First-principles data

LAK on r2SCAN geometries gives an In atom (bonded to 5 O; 3.38 Å from the defect) at an O vacancy holding two H (charge 0; as two H on metals; the missing O was bonded to 4 In; nearest metals In at 2.2 Å, In at 2.2 Å, In at 2.2 Å, In at 2.4 Å and In at 3.7 Å) in amorphous indium-gallium oxide (3:1 In:Ga) (remark: such values missed their lab check, which had only other elements; a learned potential made the glass) a quadrupole coupling constant C_Q of ¹¹⁵In of 206 MHz.

HSE06 on r2SCAN geometries predicts that an In atom (bonded to 5 O; to 6 O without the defect; 2.64 Å from the defect) at an O vacancy (charge 0; the missing O was bonded to 4 In; nearest metals In at 1.7 Å, In at 2.2 Å, In at 2.3 Å, In at 2.6 Å and In at 3.8 Å) in amorphous form of In$_2$O$_3$ (remark: such values missed their lab check, which had only other elements; a learned potential made the glass; it may ionize in a larger cell; includes a lasting rearrangement of the glass) has a quadrupole coupling constant C_Q of ¹¹⁵In of -345 MHz.

HSE06 on r2SCAN geometries predicts that an In atom (neighbours O at 2.03, 2.09, 2.12 and 2.39 Å; H at 1.80 Å; nearest metal Zn at 3.25 Å; 1.8 Å from the defect) at an O vacancy holding two H (charge 0; as two H on metals; the missing O was bonded to 2 In, 1 Ga and 1 Zn; nearest metals Zn at 2.1 Å, Ga at 2.1 Å, In at 2.2 Å, In at 2.3 Å and In at 3.4 Å) in amorphous mixed oxide of indium, gallium and zinc in the atomic proportions 5:1:3 (remark: such values missed their lab check, which had only other elements; a learned potential made the glass) has a quadrupole coupling constant C_Q of ¹¹⁵In of -165 MHz and an EFG asymmetry parameter η of 0.48.

r2SCAN meta-GGA gives an In atom (bonded to 5 O at 2.11 to 2.24 Å) in amorphous indium-gallium oxide (1:1 In:Ga) (non-defective cell, melt-quench realization 7) (remark: such values missed their lab check, which had only other elements; a learned potential made the glass) a quadrupole coupling constant C_Q of ¹¹⁵In of 238 MHz and an EFG asymmetry parameter η of 0.30.

LAK on r2SCAN geometries predicts that an In atom (bonded to 6 O; 2.70 Å from the defect) at interstitial H (charge +1; as a hydroxyl; nearest metals Ga at 2.4 Å, Ga at 2.6 Å, In at 2.7 Å, Ga at 2.8 Å and Ga at 3.0 Å) in amorphous In-Ga-Zn oxide (In:Ga:Zn = 2:3:1) (remark: such values missed their lab check, which had only other elements; a learned potential made the glass) has a quadrupole coupling constant C_Q of ¹¹⁵In of -184 MHz.

r2SCAN meta-GGA predicts that an In atom (bonded to 6 O; 3.94 Å from the defect) at an O vacancy holding one H (charge -1; as H on metal; the missing O was bonded to 3 In and 1 Zn; nearest metals In at 2.0 Å, Zn at 2.2 Å, In at 2.3 Å, In at 2.3 Å and Ga at 3.0 Å) in amorphous In-Ga-Zn oxide (In:Ga:Zn = 3:1:1) (remark: such values missed their lab check, which had only other elements; a learned potential made the glass; it may ionize in a larger cell; metals trap two of the electrons, and in HSE06 such forms are almost never as stable as charge +1; includes a lasting rearrangement of the glass) has a quadrupole coupling constant C_Q of ¹¹⁵In of -157 MHz and an EFG asymmetry parameter η of 0.59.

r2SCAN meta-GGA gives an In atom (bonded to 5 O; 3.88 Å from the defect) at an O vacancy holding one H (charge -1; as H on metal; the missing O was bonded to 3 In and 1 Zn; nearest metals In at 1.9 Å, Zn at 2.2 Å, In at 2.3 Å, In at 2.5 Å and Ga at 3.2 Å) in amorphous mixed oxide of indium, gallium and zinc in the atomic proportions 4:1:1 (remark: such values missed their lab check, which had only other elements; a learned potential made the glass; it may ionize in a larger cell; metals trap two of the electrons, and in HSE06 such forms are almost never as stable as charge +1) a quadrupole coupling constant C_Q of ¹¹⁵In of 183 MHz and an EFG asymmetry parameter η of 0.47.

LAK on r2SCAN geometries gives an In atom (neighbours O at 2.05, 2.08, 2.12, 2.19 and 2.26 Å; nearest metal Zn at 3.04 Å; 2.79 Å from the defect) at an O vacancy (charge +2; the missing O was bonded to 2 In and 1 Ga; nearest metals In at 2.3 Å, Ga at 2.7 Å, In at 2.8 Å, Ga at 3.1 Å and Ga at 3.3 Å) in amorphous mixed oxide of indium, gallium and zinc in the atomic proportions 1:4:1 (remark: such values missed their lab check, which had only other elements; a learned potential made the glass) a quadrupole coupling constant C_Q of ¹¹⁵In of 169 MHz and an EFG asymmetry parameter η of 0.32.

HSE06 on r2SCAN geometries gives an In atom (bonded to 5 O at 2.08 to 2.28 Å) in amorphous mixed oxide of indium, gallium and zinc in the atomic proportions 3:2:1 (non-defective cell, melt-quench realization 3) (remark: such values missed their lab check, which had only other elements; a learned potential made the glass; the sign means little, as η is near 1) a quadrupole coupling constant C_Q of ¹¹⁵In of -106 MHz.

HSE06 on r2SCAN geometries gives an In atom (bonded to 5 O; 3.69 Å from the defect) at an O vacancy holding one H (charge +1; as H on metal; the missing O was bonded to 3 In and 1 Zn; nearest metals In at 2.3 Å, In at 2.4 Å, In at 2.4 Å, Zn at 2.7 Å and In at 2.9 Å) in amorphous indium-zinc oxide (2:1 In:Zn) (remark: such values missed their lab check, which had only other elements; a learned potential made the glass; the structure isn't a minimum in HSE06; includes a lasting rearrangement of the glass; the sign means little, as η is near 1) a quadrupole coupling constant C_Q of ¹¹⁵In of 174 MHz.

LAK on r2SCAN geometries gives an In atom (neighbours O at 2.03, 2.18, 2.22, 2.24, 2.24 and 2.32 Å; nearest metal In at 3.19 Å; 2.56 Å from the defect) at interstitial H (charge +1; as a hydroxyl; nearest metals Zn at 2.5 Å, In at 2.6 Å, In at 2.7 Å, In at 2.9 Å and In at 3.1 Å) in amorphous indium-zinc oxide (5:1 In:Zn) (remark: such values missed their lab check, which had only other elements; a learned potential made the glass) a quadrupole coupling constant C_Q of ¹¹⁵In of -246 MHz and an EFG asymmetry parameter η of 0.15.

r2SCAN meta-GGA gives an In atom (bonded to 5 O; 2.14 Å from the defect) at an O vacancy (charge +2; the missing O was bonded to 2 In, 1 Ga and 1 Zn; nearest metals In at 2.1 Å, Ga at 2.4 Å, In at 2.7 Å, Zn at 2.7 Å and In at 3.5 Å) in amorphous mixed oxide of indium, gallium and zinc in the atomic proportions 2:1:1 (remark: such values missed their lab check, which had only other elements; a learned potential made the glass) a quadrupole coupling constant C_Q of ¹¹⁵In of 142 MHz and an EFG asymmetry parameter η of 0.60.

r2SCAN meta-GGA predicts that an In atom (bonded to 5 O; 3.67 Å from the defect) at an O vacancy with one H 3.6 Å away (charge -1; as H on metal; the missing O was bonded to 1 In and 3 Zn; the metals nearest to the vacant site are In at 2.0 Å, Zn at 2.1 Å, In at 2.4 Å, In at 2.6 Å and Zn at 3.1 Å) in amorphous In-Zn oxide (In:Zn = 1:1) (remark: such values missed their lab check, which had only other elements; a learned potential made the glass; it may ionize in a larger cell; metals trap two of the electrons, and in HSE06 such forms are almost never as stable as charge +1) has a quadrupole coupling constant C_Q of ¹¹⁵In of -172 MHz and an EFG asymmetry parameter η of 0.34.

HSE06 on r2SCAN geometries predicts that an In atom (bonded to 6 O; 3.66 Å from the defect) at interstitial H (charge -1; as a hydroxyl; nearest metals Zn at 2.2 Å, Ga at 2.2 Å, In at 2.7 Å, Zn at 2.8 Å and Ga at 3.1 Å) in amorphous In-Ga-Zn oxide (In:Ga:Zn = 1:2:1) (remark: such values missed their lab check, which had only other elements; a learned potential made the glass; metals trap two of the electrons, and in HSE06 such forms are almost never as stable as charge +1) has a quadrupole coupling constant C_Q of ¹¹⁵In of -114 MHz.

r2SCAN meta-GGA gives an In atom (bonded to 5 O; 3.14 Å from the defect) at interstitial H (charge +1; as a hydroxyl; nearest metals In at 2.7 Å, In at 2.7 Å, In at 2.9 Å, Zn at 3.1 Å and In at 3.1 Å) in amorphous mixed oxide of indium, gallium and zinc in the atomic proportions 10:1:1 (remark: such values missed their lab check, which had only other elements; a learned potential made the glass) a quadrupole coupling constant C_Q of ¹¹⁵In of 153 MHz and an EFG asymmetry parameter η of 0.24.

HSE06 on r2SCAN geometries gives an In atom (with a share of the trapped electrons; neighbours O at 2.15, 2.21, 2.24, 2.28 and 2.40 Å; nearest metal In at 2.78 Å; 2.86 Å from the defect) at interstitial H (charge -1; as a hydroxyl; nearest metals Ga at 2.3 Å, Zn at 2.5 Å, In at 2.6 Å, In at 2.8 Å and Zn at 2.8 Å) in amorphous mixed oxide of indium, gallium and zinc in the atomic proportions 3:1:2 (remark: such values missed their lab check, which had only other elements; a learned potential made the glass; it may ionize in a larger cell; metals trap two of the electrons, and in HSE06 such forms are almost never as stable as charge +1) a quadrupole coupling constant C_Q of ¹¹⁵In of -269 MHz and an EFG asymmetry parameter η of 0.84.

LAK on r2SCAN geometries predicts that an In atom (bonded to 6 O; 3.40 Å from the defect) at interstitial H (charge -1; as H on metal; nearest metals Ga at 1.5 Å, In at 2.5 Å, Ga at 2.6 Å, Ga at 3.1 Å and In at 3.4 Å) in amorphous indium-gallium oxide (2:1 In:Ga) (remark: such values missed their lab check, which had only other elements; a learned potential made the glass; usually not the lowest form at this charge; includes a lasting rearrangement of the glass; the sign means little, as η is near 1) has a quadrupole coupling constant C_Q of ¹¹⁵In of 230 MHz.

r2SCAN meta-GGA gives an In atom (neighbours O at 2.07, 2.09, 2.10, 2.11 and 2.33 Å; nearest metal Ga at 2.99 Å; 2.66 Å from the defect) at interstitial H (charge +1; as a hydroxyl; nearest metals Ga at 2.3 Å, In at 2.4 Å, Ga at 2.5 Å, In at 2.7 Å and Ga at 2.8 Å) in amorphous In-Ga oxide (In:Ga = 1:5) (remark: such values missed their lab check, which had only other elements; a learned potential made the glass) a quadrupole coupling constant C_Q of ¹¹⁵In of 221 MHz and an EFG asymmetry parameter η of 0.31.

HSE06 on r2SCAN geometries gives an In atom (bonded to 5 O at 2.10 to 2.25 Å) in amorphous indium-zinc oxide (1:2 In:Zn) (non-defective cell, melt-quench realization 4) (remark: such values missed their lab check, which had only other elements; a learned potential made the glass) a quadrupole coupling constant C_Q of ¹¹⁵In of 107 MHz.

r2SCAN meta-GGA gives an In atom (bonded to 5 O at 2.03 to 2.52 Å) in amorphous In-Ga-Zn oxide (In:Ga:Zn = 5:1:6) (defect-free, quenched sample 7) (remark: such values missed their lab check, which had only other elements; a learned potential made the glass) a quadrupole coupling constant C_Q of ¹¹⁵In of 249 MHz and an EFG asymmetry parameter η of 0.62.

LAK on r2SCAN geometries predicts that an In atom (bonded to 5 O and 1 H; to 5 O without the defect; 1.95 Å from the defect) at interstitial H (charge -1; as H on metal; nearest metals Ga at 1.7 Å, In at 1.9 Å, In at 2.4 Å, Ga at 2.9 Å and Ga at 3.4 Å) in amorphous indium-gallium oxide (1:2 In:Ga) (remark: such values missed their lab check, which had only other elements; a learned potential made the glass; usually not the lowest form at this charge) has a quadrupole coupling constant C_Q of ¹¹⁵In of -145 MHz.

r2SCAN meta-GGA gives an In atom (with a share of the trapped electrons; neighbours O at 2.08, 2.09 and 2.12 Å; nearest metal In at 2.77 Å; 3.54 Å from the defect) at interstitial H (charge -1; as a hydroxyl; nearest metals Zn at 2.5 Å, Zn at 2.5 Å, In at 2.7 Å, Zn at 2.7 Å and Zn at 2.8 Å) in amorphous mixed oxide of indium, gallium and zinc in the atomic proportions 1:1:4 (remark: such values missed their lab check, which had only other elements; a learned potential made the glass; metals trap two of the electrons, and in HSE06 such forms are almost never as stable as charge +1; includes a lasting rearrangement of the glass) a quadrupole coupling constant C_Q of ¹¹⁵In of -197 MHz and an EFG asymmetry parameter η of 0.68.

r2SCAN meta-GGA gives an In atom (bonded to 5 O at 2.04 to 2.29 Å) in amorphous mixed oxide of indium, gallium and zinc in the atomic proportions 2:1:2 (non-defective cell, melt-quench realization 5) (remark: such values missed their lab check, which had only other elements; a learned potential made the glass) a quadrupole coupling constant C_Q of ¹¹⁵In of 191 MHz and an EFG asymmetry parameter η of 0.32.

LAK on r2SCAN geometries predicts that an In atom (bonded to 5 O; 3.50 Å from the defect) at an O vacancy holding one H (charge -1; as H on metal; the missing O was bonded to 2 In and 2 Zn; nearest metals Zn at 1.7 Å, In at 1.8 Å, Zn at 2.0 Å, In at 2.4 Å and In at 3.5 Å) in amorphous In-Ga-Zn oxide (In:Ga:Zn = 2:1:3) (remark: such values missed their lab check, which had only other elements; a learned potential made the glass; it may ionize in a larger cell; metals trap two of the electrons, and in HSE06 such forms are almost never as stable as charge +1) has a quadrupole coupling constant C_Q of ¹¹⁵In of -295 MHz.